First-principles data

According to r²SCAN, Si$_{6}$C$_{6}$H$_{7}$ (Cm, no. 8) has an ε$_{elec}$ from r2SCAN of 3.81. At the PBEsol level, Ta$_{2}$PtC$_{2}$ (I4/mmm, no. 139) shows a bulk modulus B$_{0}$ of 298 GPa. According to HSE06, Li$_{12}$Nb$_{4}$O$_{15}$(O$_{2}$) (Cm, no. 8) has a formation energy from the elements of -2.4 eV/atom. According to r²SCAN, Ta10C9 (C2/m) has a bulk modulus B$_{0}$ of 302 GPa. At the r²SCAN level, Hf$_{2}$Zr$_{2}$Tl$_{2}$C$_{3}$ (R$\bar{3}$m, no. 166) (non-spin-polarized) shows a calculated band gap of 0.0 eV. According to r²SCAN, Ge$_{2}$TeSe (P6$_{3}$mc, no. 186) has a magnetization M of 0.0 Bohr magnetons per atom. At the r2SCAN+D4 level, Ra$_{2}$PO$_{2}$N$_{2}$H (Pnma, no. 62) shows a formation energy from the elements of -1.8 eV/atom. According to r²SCAN, Ta$_{3}$VC$_{4}$ (Pm$\bar{3}$m, no. 221) has a maximum local magnetic moment of 1.30 Bohr magnetons, a μ_0M_s of 0.00 T, a magnitude of the spin polarization at the Fermi level of 0.00 % and an E(lowest non-FM order) − E(FM) of -174 meV per magnetic atom.